At the optPBE-vdW level, Mg2GeO4 (Imma) (remark: doubtful: it includes the strain energy of another functional's geometry) shows an enthalpy of formation of -2.6 eV per atom.
At the r2SCAN level, MnPt5 (Cmmm) (+2% biaxial strain in the (010) plane) shows a lowest zone-centre optic mode frequency (negative when imaginary) of 94.65 1/cm.
According to PET-OMat-S (machine-learned potential), tetragonal ScRh2Cu (P4/mmm) has a B0 of 152 GPa.
According to PBEsol+D3(BJ), monoclinic CsRbK2Au2P2 (Pm) has an enthalpy of formation of -0.5 eV per atom.
At the DD-r2SCANH level, tetragonal Ba2HFI2 (P-4m2) (uniaxial ε_[110] = +1.6%, ε⊥ = 0) shows a calculated minimum direct band gap of 5.668 eV.
At the HSE06 level, tetragonal RbCu4S3 (P4/mmm) (in the KCu4S3 lattice) (remark: doubtful: the average over energy may be far from the value at the Fermi level itself, and can even change the other way) shows a D(E) averaged from about 0.2 eV below to about 0.2 eV above EF of 0.339 states/eV per atom.
At the HSE06 level, hexagonal ZrPtGe (P-62m) (in the ZrNiGe lattice) shows a calculated band gap of 0.0 eV.
At the r2SCAN+D3(BJ)-ATM level, monoclinic InGa3BAs5 (Cm) shows an electron effective mass m* of 0.09 m_e.